Calculated properties

Formula	Space group	Functional	DFT energy gap shift ΔEg on adopting the C1_b (half-Heusler) structure [eV]	Volumetric change ΔV/V on adopting the C1_b (half-Heusler) structure [%]
NaAgSe	P4/nmm, #129	the relaxation of a second structure type (r²SCAN)	-0.01	5.7
sodium iron arsenide	P4/nmm, #129	the relaxation of a second structure type (r²SCAN)	0.15	6.6
RbKPt	P63/mmc	the relaxation of a second structure type (r²SCAN)	0.06	20.8